Calculated properties

H-free a-SiO_xC_y with 9 at.% C (cell composition Si42C10O64), reaction Si-O + CH3OH → Si-OCH3 + H-O of one molecule with one Si-O bond, single reaction site picked for a low TS: breaking bond 1.67 Å, first shell of attacked Si 4 O, first shell of leaving O 2 Si, angle at leaving atom 133° / rev-vdW-DF2 on r2SCAN+rVV10 geometries (remark: not checked against measurements; the glass is a bond-switching model; other bonds change too) / reactant complex energy with respect to the isolated molecule and the empty glass: -0.90 eV
amorphous Ga-Zn oxide (Ga:Zn = 5:1), Ga atom (with a share of the trapped electrons; neighbours O at 1.84, 1.89 and 1.92 Å; nearest metal Ga at 2.38 Å; 2.28 Å from the defect) at interstitial H (charge -1; as a hydroxyl; nearest metals Ga at 2.3 Å, Ga at 2.4 Å, Ga at 2.6 Å, Ga at 2.7 Å and Zn at 3.1 Å) / LAK on r2SCAN geometries (remark: such values missed their lab check; a learned potential made the glass; metals trap two of the electrons) / ⁷¹Ga quadrupole coupling constant (C_Q): -30.0 MHz / asymmetry parameter of the nuclear quadrupole interaction: 0.50
amorphous InGaO_x (In/Ga = 1/2), O atom (bonded to 1 In and 2 Ga at 1.83 to 2.12 Å) (the lower in coupling of 2 such), defect-free, melt-quenched sample 3 / r2SCAN with semicore states (remark: such values missed their lab check; a learned potential made the glass) / NQCC C_Q for ¹⁷O: 4.44 MHz
amorphous InGaZnO4 with 6.9 OH per nm², band of the bend of OH bonded to Ga and In (one mode per cell) at the reacting site after the step O-H* + O-HfCl3* → (O)2HfCl2* + HCl (earlier: HfCl4 binds at O-H and loses Cl as HCl), 1.2 nm² cell / r2SCAN+rVV10 (remark: not checked against measurements; one small patch, and a learned potential made the glass; the product may have lower forms) / absolute IR intensity A per cell (E-field perpendicular to the surface): 24 km/mol
TiN(111), with a full layer of NH in the places of the next N, C atom (in C9H21O3Ti; bonded to H, O and 2 C; one of 3 alike) of the adsorbed product of the step N-H* + Ti(OiPr)4 → N-Ti(OiPr)3* + iPrOH, coverage 1.08 per nm² / PBEsol ΔSCF on r2SCAN+rVV10 geometries (remark: its lab check passed, but had no case like this; an idealized termination; the product may have lower forms; the hole is probably overscreened in this small cell) / C 1s core-level binding energy relative to EF (calibrated against one experimental peak): 287.78 eV
Al3Ir in P63/mmc, free-standing 0.39 nm thick (0001) film, 3 atomic layers, both faces Al-terminated and cut 1.32 Å above the next Al/Ir layer / PBEsol + non-self-consistent spin-orbit coupling on rescaled r2SCAN geometries (remark: run without spin, though it may be magnetic) / density of states at the Fermi level: 1.98 states/(eV atom)
an N vacancy near the interface of SiO2 on Si3N4, 1.8 Å into the amorphous Si3N4 from interface 1 / r2SCAN meta-GGA (remark: one site in one model; shallow levels aren't counted; the defect moves or rebonds away from this site) / stable charge state at the VBM of amorphous Si3N4: 1 e / equilibrium defect charge in the n-type limit, EF = EC of amorphous Si3N4: -1 e
α-cristobalite SiO2(101) with 4.9 single silanols per nm², etch step (*O)3Si(NH2) + HF(g) + H2O(g) → (*O)3SiF + H2O(g) + NH3(g) (HF replacing NH2, with H2O as the proton's relay), 1.63 nm² cell / transition-state theory on r2SCAN+rVV10 (remark: this method missed its lab check on barriers; a higher saddle may lie on the way; a proton is already shared or passed in the adsorbed state; other bonds change too; the products lie above the transition state) / log₁₀[k(25 °C)/s⁻¹] for reaction from the adsorbed complex: -0.8 / log₁₀[k(250 °C)/s⁻¹] for reaction from the adsorbed complex: 4.8 / log₁₀[k(600 °C)/s⁻¹] for reaction from the adsorbed complex: 7.7
amorphous InZnO_x (In/Zn = 1/5), Zn atom (bonded to 3 O and 1 H; to 4 O without the defect; 1.72 Å from the defect) at interstitial H (charge -1; as H on metal; nearest metals Zn at 1.7 Å, Zn at 1.7 Å, Zn at 2.1 Å, Zn at 2.6 Å and In at 3.1 Å) / r2SCAN meta-GGA (remark: such values missed their lab check; a learned potential made the glass; usually not the lowest form at this charge) / electric quadrupole interaction constant C_Q(⁶⁷Zn): 20.3 MHz / asymmetry parameter of the nuclear quadrupole interaction: 0.65
W deposition on an W(110) substrate by thermal ALD with sequential exposures to WCl5 and then (CH3)2NNH2, doses: 10 Pa for 2 s then 100 Pa for 10 s, with 5 s purges / a mean-field microkinetic model on rev-vdW-DF2 (worse than guessing on published processes) (remark: this model missed its lab check; saturation is unsure, as dense layers rebuild the surface; no growth of W, with solid WCl3 favoured; that may be false, as this functional puts deposition too far uphill) / net W growth per cycle at 200 °C: 0.00 atoms/nm²
transition state for the gas-phase protolysis reaction AlCl2F + HCl → AlCl3 + HF, singlet pathway / ωB97X-D3(BJ) / d(Al–F) of the breaking bond: 1.79 Å / Al-F Mayer bond order (breaking bond): 0.72 / d(H–Cl) of the breaking bond: 1.51 Å / H-Cl Mayer bond order (breaking bond): 0.55 / r_Al–Cl (forming bond): 2.29 Å / BO_Mayer(Al–Cl) of the forming bond: 0.70
formation of neutral [Y(C2O4)(OH)(H2O)5] plus H2O and H⁺ from the [Y(C2O4)(H2O)7]⁺ cation in water, ligand, in any protonation state: oxalate / r2SCAN-D4/SMD//B3LYP-D4 with no outer waters and a literature proton hydration energy (remark: the same calculation in ωB97M-V/SMD missed its lab check; the method's mean absolute error on like measurements is 4.0 log units) / pKa value at 25 °C: 7.1
Al(N(CH3)2)2F(a) → Al(N(CH3)2)2(a) + F(a) on Al-terminated D0_23-type ZrAl3(110) / harmonic transition-state theory on r2SCAN+rVV10//rev-vdW-DF2 (remark: the same calculation in rev-vdW-DF2 missed its lab check on barriers) / decadic logarithm of the forward rate coefficient in s⁻¹ at 200 °C: 6.1 / decadic logarithm of the forward rate coefficient in s⁻¹ at 300 °C: 7.4 / decadic logarithm of the forward rate coefficient in s⁻¹ at 400 °C: 8.2 / log10 of the reverse rate coefficient in s⁻¹ per surface site at 300 °C, for unit coverages of the reacting species: 10.0 / log10 of the reactive sticking coefficient at 300 °C: 0.0
pristine AlN (10-10) facet, surface N atom (bonded to 4 Al; 0.1 Å below the adsorbate-free surface's top heavy atom) beside intact adsorbed Mo(CO)6, θ = 1.08 nm⁻² / r2SCAN+rVV10 (remark: a bond of the surface opens) / d_min(N–Al): 1.87 Å / d_max(N–Al): 1.99 Å
bare Co(0001), reaction NH3 → NH2* + H* (dissociative adsorption), 0.84 nm² cell / transition-state theory on RPBE//r2SCAN+rVV10 (remark: r2SCAN+rVV10 missed its lab check on barriers) / log10 of the gas-surface reaction rate in s⁻¹ per free site at a reactant gas pressure of 1 Torr and 200 °C: -6.3 / log10 of the gas-surface reaction rate in s⁻¹ per free site at a reactant gas pressure of 1 Torr and 300 °C: -4.8 / log10 of the gas-surface reaction rate in s⁻¹ per free site at a reactant gas pressure of 1 Torr and 400 °C: -3.6 / lg(k/s⁻¹), adsorbed state → TS, at 100 °C: -3.4 / lg(k/s⁻¹), adsorbed state → TS, at 200 °C: -0.1 / lg(k/s⁻¹), adsorbed state → TS, at 300 °C: 2.1
hydroxylated anatase TiO2(001) with 4.7×10¹⁴ cm⁻² terminal OH groups, reaction O-H* + TiCp(NMe2)3 → O-Ti(NMe2)3* + CpH (first ligand exchange), 1.28 nm² slab cell / r2SCAN+rVV10 (remark: not checked against measurements) / energy of the separated products relative to the separated reactants: -0.64 eV / ΔE_rxn from the separated reactants to the separated products, at the most favourable site found: -0.97 eV
gaseous SiPh(OMe), name: methoxo(phenyl)silicon / binary-encounter-Bethe (BEB) theory on G0W0 levels//ωB97X-D3(BJ) (remark: not checked against measurements) / position of the maximum in the electron ionisation cross-section: 70 eV
hydroxylated α-Al2O3(0001) surface with 15.3 bridging OH groups per nm², band of the bend of OH bonded to two Al (the highest in wavenumber of 3 such; one mode per cell) at the reacting site after the step O-SiMe3* + TiCl4 → O-TiCl3* + SiMe3Cl (earlier: SiMe3(NMe2) binds at O-H and loses NMe2 as HNMe2), lateral cell size 1.4 nm² / rev-vdW-DF2 (remark: not checked against measurements; the product may have lower forms) / absolute IR intensity A per cell (E-field perpendicular to the surface): 13 km/mol
subsurface P migration toward the (111) surface of Pd, 1.7 P nm⁻², initial state: lowest-energy site 2.15–4.3 Å deep, final state: lowest-energy site ≤ 2.15 Å deep / BEEF-vdW on rescaled rev-vdW-DF2 geometries (remark: not checked against measurements) / overall energy barrier without zero-point correction: 2.08 eV
initially bare Si0.5Ge0.5(100)-p(2×2) with buckled dimers after adsorption of 4.9 HF per nm², lateral cell area of 1.23 nm² / r2SCAN+rVV10 (remark: a rebuilt layer, which a real surface needn't reach; one random arrangement of the alloy) / broken backbonds per supercell: 5
amorphous InGaO_x (In/Ga = 1/1), In atom (bonded to 6 O and 1 H; to 5 O without the defect; 2.15 Å from the defect) at interstitial H (charge -1; as H on metal; nearest metals In at 1.8 Å, In at 2.1 Å, Ga at 2.7 Å, In at 3.2 Å and Ga at 3.4 Å) / LAK on r2SCAN geometries (remark: such values missed their lab check, which had only other elements; a learned potential made the glass; usually not the lowest form at this charge; includes a lasting rearrangement of the glass) / ¹¹⁵In C_Q: 178 MHz
polar orthorhombic (space group No. 29) Hf0.5Zr0.5O2 co-substituted with La (3.12% of cation sites) and Gd (3.12% of cation sites) plus compensating O-site vacancies (1.56% of O sites), stress-free, single Hf15Zr15LaGdO63 special quasirandom structure, collective polarization reversal through the nonpolar tetragonal intermediate / r2SCAN meta-GGA (remark: the same calculation in r2SCAN+rVV10 missed its lab check; real films switch at far lower fields) / intrinsic switching field from the maximum slope of the energy path, forward: 10.2 MV/cm / backward intrinsic coercive field (maximum-slope estimate from the switching path): 7.1 MV/cm
gallium monophosphide (GaP), nearest-neighbor Si_Ga–Si_Ga pair, charge +1, spin 1/2, about C2v symmetry, nucleus: Ga with 4 P at 2.36 to 2.37 Å, 6.69 Å from the atom with the most spin, mean of 2 alike / HSE06 hybrid DFT / site spin magnetisation (Voronoi-cell integration): 0.001 electrons / Ns↑ − Ns↓ in the atom's PAW sphere: 0.001 electrons
divanadium nitride (V2N) in P-31m, no. 162, vacancy-mediated Zr diffusion, V-site substitutional–vacancy pair, vacancy also on the V site / PBEsol on r2SCAN geometries (remark: the same calculation in r2SCAN missed its lab check) / Ea for diffusion at constant cv: 2.39 eV